First-principles data

Experimentally, unstrained InTe (I4/mcm) has a density of 6.29 g/cm³ (298 K). DFT-LDA gives InTe (Fm-3m) (+0.5% biaxial strain in the (001) plane) a density of 7.122 g/cm³, a mean distance to the nearest neighbour of 3.030 Å, a shortest distance from Te to its first shell of neighbours of 3.030 Å, a longest distance from Te to its first shell of neighbours of 3.054 Å and a strain normal to the (001) plane of -0.302 %.
GGA-PBEsol predicts that rhombohedral CoIr$_{3}$Sn$_{4}$ (No. 146) has a lattice constant a of 7.246 Å, a lattice constant c of 8.840 Å, a density of 13.76 g/cm³ and a mean distance to the nearest neighbour of 2.676 Å.
GGA-PBEsol gives InBiNi2O6 (R3) a formation energy of -1.1 eV/atom.
In the lab, Na2MoO4 (Fd-3m) shows a static permittivity of 4.1 (α, ceramic, at 13.394 GHz, sintered at 660 °C). r²SCAN predicts that spinel Na$_{2}$MoO$_{4}$ has a static dielectric constant of 6.